Au<sub>2</sub>CuSn [P4/mmm]
functional: DFT (PBEsol)
formation enthalpy: -0.02 eV atom⁻¹

Na<sub>2</sub>LiPO<sub>4</sub> [I-42m]
functional: MACE-MPA-0 (machine-learned potential)
formation enthalpy: -2.32 eV atom⁻¹

KNaYScTe4 [P2/m]
functional: PBEsol+D3(BJ)-ATM
formation enthalpy: -1.27 eV atom⁻¹

Zn<sub>3</sub>S<sub>2</sub>Se [P-4m2]
functional: DFT (r2SCAN)
formation enthalpy: -0.94 eV atom⁻¹

GeGaSbSe [P3m1]
functional: rVV10
formation enthalpy: -0.22 eV atom⁻¹

ZrGaSe [P4/nmm]
functional: DFT-LDA
formation enthalpy: -1.05 eV atom⁻¹

MgY<sub>2</sub>Ag [Fm-3m]
functional: DFT (r2SCAN)
formation enthalpy: -0.18 eV atom⁻¹

Sc<sub>5</sub>InYN<sub>7</sub> [R3m]
functional: DFT-LDA
remark: doubtful: it includes the strain energy of another functional's geometry
formation enthalpy: -1.98 eV atom⁻¹

GaAl<sub>3</sub>AsSb<sub>3</sub> [R3m]
functional: hybrid DFT (HSE06)
formation enthalpy: -0.33 eV atom⁻¹

Rh<sub>2</sub>PdSb [I4/mmm]
functional: DFT (r2SCAN)
formation enthalpy: -0.28 eV atom⁻¹

La<sub>2</sub>Ag<sub>3</sub>In [Cm]
functional: SG4
formation enthalpy: -0.35 eV atom⁻¹

TaWMo<sub>2</sub>As<sub>4</sub> [Pmm2]
functional: PET-MAD-S 1.6 (machine-learned potential)
formation enthalpy: -0.25 eV atom⁻¹

CsYZnSe<sub>3</sub> [Cmcm]
functional: DFT (r2SCAN)
formation enthalpy: -1.67 eV atom⁻¹

Y2Sc2AlN5 [R3m]
functional: rev-vdW-DF2
remark: doubtful: it includes the strain energy of another functional's geometry
formation enthalpy: -1.79 eV atom⁻¹

Ru2SiP [P4/mmm]
functional: RPA@r²SCAN
formation enthalpy: -0.35 eV atom⁻¹

NiIn<sub>2</sub> [I4/mcm]
functional: DFT (PBEsol)
formation enthalpy: -0.15 eV atom⁻¹